DFT results

Within PBE, the Sm-Fe-Co-Al compound Sm₂Fe₉Co₆Al₂ (space group R3̄m) is found to have a lattice constant a of 8.415 Å and a lattice constant c of 12.58 Å.
tantalum vanadium phosphide (TaVP₂) (space group C2) (under biaxial strain of +1% in the (001) plane) was studied in r²SCAN, where its lattice constant a equals 4.652 Å, its lattice constant b equals 11.18 Å, its lattice constant c equals 7.215 Å, its density equals 8.224 g/cm³, its mean distance to the nearest neighbour equals 2.428 Å and its shortest distance from Ta to its first shell of neighbours equals 2.482 Å.
Within PBEsol, Al₃GaSb₂As₂ (space group Cmm2) is found to have a lattice constant a of 8.363 Å, a lattice constant b of 8.365 Å, a lattice constant c of 5.923 Å, a density of 4.360 g/cm³, a mean distance to the nearest neighbour of 2.528 Å and a shortest distance from Sb to its first shell of neighbours of 2.616 Å.
Pb7SnS4Se4 (space group Cmmm) was studied in PBEsol, where its lattice constant a equals 8.456 Å, its lattice constant b equals 16.89 Å, its lattice constant c equals 6.010 Å, its density equals 7.788 g/cm³, its mean distance to the nearest neighbour equals 2.971 Å and its shortest distance from Pb to its first shell of neighbours equals 2.979 Å.
Within PBE, beryllium zinc oxide (BeZnO₂) (space group P3m1) (under biaxial strain of +0.75% in the (0001) plane) is found to have a lattice constant a of 2.994 Å, a lattice constant c of 4.994 Å, a density of 4.559 g/cm³, a mean distance to the nearest neighbour of 1.736 Å, a shortest distance from Be to its first shell of neighbours of 1.594 Å and a longest distance from Be to its first shell of neighbours of 1.806 Å.
TiV2NbSi8 (space group Pmm2) (-1% biaxial strain in the (001) plane) was studied in r²SCAN, where its lattice constant a equals 3.428 Å, its lattice constant b equals 3.520 Å, its lattice constant c equals 13.50 Å, its density equals 4.764 g/cm³, its mean distance to the nearest neighbour equals 2.458 Å and its shortest distance from Si to its first shell of neighbours equals 2.370 Å.
Within r²SCAN, ordered W₀.₅Mo₀.₅O₃ (space group Imma) (at a pressure of 6 GPa) is found to have a lattice constant a of 7.433 Å, a lattice constant b of 7.434 Å, a lattice constant c of 7.845 Å, a density of 5.758 g/cm³, a mean distance to the nearest neighbour of 1.805 Å and a shortest distance from Mo to its first shell of neighbours of 1.723 Å.
Within r²SCAN, tantalum vanadium tungsten nitride (Ta₃VW₂N₆) (space group Pmm2) (under biaxial strain of +1.5% in the (001) plane) is found to have a lattice constant a of 2.947 Å, a lattice constant b of 8.635 Å, a lattice constant c of 4.957 Å, a density of 13.77 g/cm³, a mean distance to the nearest neighbour of 2.186 Å and a shortest distance from N to its first shell of neighbours of 2.176 Å.
indium gallium yttrium nitride (In₂GaYN₄) (space group Pm) (at a pressure of 3 GPa) was studied in r²SCAN, where its lattice constant a equals 5.468 Å, its lattice constant b equals 3.494 Å, its lattice constant c equals 6.172 Å, its density equals 6.256 g/cm³, its mean distance to the nearest neighbour equals 2.059 Å and its shortest distance from Y to its first shell of neighbours equals 2.201 Å.
Within PBE+D3(BJ), zirconium tin sulfide (ZrSnS₄) (space group P2/m) ([001] axis strained uniaxially by +1%) is found to have a lattice constant a of 5.703 Å, a lattice constant b of 3.635 Å, a lattice constant c of 6.475 Å, a density of 4.185 g/cm³, a mean distance to the nearest neighbour of 2.556 Å and a shortest distance from S to its first shell of neighbours of 2.554 Å.
Cd₄Se₂STe (space group Pmm2) ([100] axis strained uniaxially by -3%) was studied in r²SCAN, where its lattice constant a equals 4.241 Å, its lattice constant b equals 8.753 Å, its lattice constant c equals 6.280 Å, its density equals 5.466 g/cm³, its mean distance to the nearest neighbour equals 2.623 Å and its shortest distance from Se to its first shell of neighbours equals 2.653 Å.
Within PBEsol, MnFe2Ni9 (space group P-3m1) is found to have a lattice constant a of 4.942 Å, a lattice constant c of 6.057 Å, a density of 9.007 g/cm³, a mean distance to the nearest neighbour of 2.461 Å, a shortest distance from Ni to its first shell of neighbours of 2.457 Å and a longest distance from Ni to its first shell of neighbours of 2.486 Å.
In₆PAs₄Sb (space group Pm) (under biaxial strain of +1% in the (001) plane) was studied in r²SCAN, where its lattice constant a equals 7.611 Å, its lattice constant b equals 4.392 Å, its lattice constant c equals 10.60 Å, its density equals 5.351 g/cm³, its mean distance to the nearest neighbour equals 2.640 Å and its shortest distance from As to its first shell of neighbours equals 2.626 Å.
Within PBE, barium copper ruthenium arsenide (BaCuRuAs₂) (space group I4̄m2) ([001] axis strained uniaxially by +1%) is found to have a lattice constant a of 4.114 Å, a lattice constant c of 12.80 Å, a density of 6.927 g/cm³, a mean distance to the nearest neighbour of 2.653 Å, a shortest distance from Ba to its first shell of neighbours of 3.455 Å and a longest distance from Ba to its first shell of neighbours of 4.534 Å.
TaBi₂SbO₁₀ (space group P4mm) was studied in PBEsol, where its lattice constant a equals 5.448 Å, its lattice constant c equals 9.792 Å, its density equals 5.031 g/cm³, its mean distance to the nearest neighbour equals 1.953 Å, its shortest distance from O to its first shell of neighbours equals 1.821 Å and its longest distance from O to its first shell of neighbours equals 2.041 Å.
Within r²SCAN, Ti2CuAl (space group Cmmm) is found to have a lattice constant a of 5.399 Å, a lattice constant b of 7.721 Å, a lattice constant c of 2.894 Å, a density of 5.128 g/cm³, a mean distance to the nearest neighbour of 2.700 Å and a shortest distance from Cu to its first shell of neighbours of 2.700 Å.
hafnium tungsten molybdenum nitride (HfW₃Mo₂N₆) (space group P3̄m1) (under biaxial strain of -1% in the (0001) plane) was studied in PBEsol, where its lattice constant a equals 2.826 Å, its lattice constant c equals 17.32 Å, its density equals 13.94 g/cm³, its mean distance to the nearest neighbour equals 2.167 Å, its shortest distance from Hf to its first shell of neighbours equals 2.251 Å and its longest distance from Hf to its first shell of neighbours equals 2.251 Å.
Within r²SCAN, the Ca-Cd-Zn compound CaCdZn₁₀ (space group P6/mmm) is found to have a lattice constant a of 5.251 Å, a lattice constant c of 8.424 Å, a density of 6.656 g/cm³, a mean distance to the nearest neighbour of 2.663 Å, a shortest distance from Ca to its first shell of neighbours of 3.032 Å and a longest distance from Ca to its first shell of neighbours of 3.373 Å.
Within PBEsol, Al₃PAsSb (space group P3m1) is found to have a lattice constant a of 4.072 Å, a lattice constant c of 10.02 Å, a density of 3.563 g/cm³ and a mean distance to the nearest neighbour of 2.448 Å.
Within PBE, CrFeNi2 (space group Pmmm) (+1.6% biaxial strain in the (001) plane) is found to have a lattice constant a of 2.554 Å, a lattice constant b of 3.694 Å, a lattice constant c of 4.930 Å, a density of 8.042 g/cm³, a mean distance to the nearest neighbour of 2.461 Å and a shortest distance from Ni to its first shell of neighbours of 2.456 Å.
MgZn (space group P63/mmc) was studied in PBE, where its lattice constant a equals 5.302 Å, its lattice constant c equals 8.984 Å, its density equals 4.086 g/cm³, its mean distance to the nearest neighbour equals 2.783 Å, its shortest distance from Zn to its first shell of neighbours equals 2.572 Å and its longest distance from Zn to its first shell of neighbours equals 2.744 Å.
6H-SiC (starting from P63mc structure 1) was studied in PBEsol, where its lattice constant a equals 3.084 Å, its lattice constant c equals 15.13 Å, its density equals 3.204 g/cm³, its mean distance to the nearest neighbour equals 1.889 Å and its shortest distance from Si to another atom equals 1.888 Å. In experiments on it, a = 3.08, c = 15.11 Å (α, hexagonal, 300 K) and the density is 3.211 g/cm³ (6H, 293 K).
TiGeSi (space group C2/c) ([001] axis strained uniaxially by +1%) was studied in PBE, where its lattice constant a equals 4.935 Å, its lattice constant b equals 8.467 Å, its lattice constant c equals 5.046 Å, its density equals 5.395 g/cm³, its mean distance to the nearest neighbour equals 2.607 Å and its shortest distance from Ti to its first shell of neighbours equals 2.612 Å.
ordered In₀.₆₂₅Ga₀.₃₇₅Se (space group P3m1) was studied in r²SCAN+D3(BJ), where its lattice constant a equals 3.916 Å, its lattice constant c equals 33.23 Å, its density equals 5.324 g/cm³, its mean distance to the nearest neighbour equals 2.578 Å, its shortest distance from Ga to its first shell of neighbours equals 2.511 Å and its longest distance from Ga to its first shell of neighbours equals 2.614 Å.
AgCu2Al (space group F-43m) was studied in PBEsol, where its lattice constant a equals 5.997 Å, its density equals 8.068 g/cm³ and its mean distance to the nearest neighbour equals 2.597 Å.
Within r²SCAN, C15 ZrZn₂ (at a pressure of 6 GPa) is found to have a lattice constant a of 7.230 Å, a density of 7.803 g/cm³, a mean distance to the nearest neighbour of 2.703 Å, a shortest distance from Zn to its first shell of neighbours of 2.556 Å, a longest distance from Zn to its first shell of neighbours of 2.556 Å and a change in volume of -4.627 %. As measured, ZrZn2 (MgCu2 (C15) type, Fd-3m) at ambient pressure has a = 7.396 Å (at 35 at.% Zr). As measured, ZrZn2 (cubic, Fd-3m) at ambient pressure has a density of 7.16 g/cm³.
Within PBEsol, B2 NiAl (space group Pm3̄m) (under biaxial strain of +1.6% in the (111) plane) is found to have a lattice constant a of 2.886 Å, a density of 5.919 g/cm³, a mean distance to the nearest neighbour of 2.461 Å, a shortest distance from Al to its first shell of neighbours of 2.461 Å, a longest distance from Al to its first shell of neighbours of 2.512 Å and a strain normal to the (111) plane of -0.752 %. Measurements on unstrained NiAl (B2, Pm-3m) find a = 2.881 Å. Measurements on unstrained NiAl (Pm-3m) find a density of 5.86 g/cm³.
ordered Hf₀.₅Zr₀.₅As₂ (space group Pmn2₁) (under biaxial strain of -1.5% in the (100) plane) was studied in LDA, where its lattice constant a equals 3.684 Å, its lattice constant b equals 6.613 Å, its lattice constant c equals 8.768 Å, its density equals 8.853 g/cm³, its mean distance to the nearest neighbour equals 2.667 Å and its shortest distance from Zr to its first shell of neighbours equals 2.690 Å.
HgZn₃SeTe₃ (space group P3m1) (at a pressure of 3 GPa) was studied in r²SCAN, where its lattice constant a equals 4.226 Å, its lattice constant c equals 14.08 Å, its density equals 6.545 g/cm³, its mean distance to the nearest neighbour equals 2.577 Å and its mean distance from the Hg site to its 4 nearest neighbours equals 2.707 Å.
Within PBE+D3(BJ), rhenium tungsten molybdenum telluride (Re₂WMoTe₈) (space group Pm) (at a pressure of 3 GPa) is found to have a lattice constant a of 6.261 Å, a lattice constant b of 3.389 Å, a lattice constant c of 13.14 Å, a density of 10.02 g/cm³, a mean distance to the nearest neighbour of 2.685 Å and a shortest distance from Te to its first shell of neighbours of 2.645 Å.
Within PBE, the Rh-Co compound RhCo₃ (space group Pmm2) ([001] axis strained uniaxially by +3%) is found to have a lattice constant a of 2.574 Å, a lattice constant b of 4.090 Å, a lattice constant c of 4.561 Å, a density of 9.671 g/cm³, a mean distance to the nearest neighbour of 2.524 Å and a shortest distance from Co to its first shell of neighbours of 2.510 Å.
tungsten hafnium oxide (WHfO₄) (space group Cmmm) (under biaxial strain of +1.2% in the (001) plane) was studied in PBE, where its lattice constant a equals 6.906 Å, its lattice constant b equals 7.082 Å, its lattice constant c equals 3.025 Å, its density equals 9.571 g/cm³, its mean distance to the nearest neighbour equals 2.054 Å and its shortest distance from W to its first shell of neighbours equals 2.032 Å.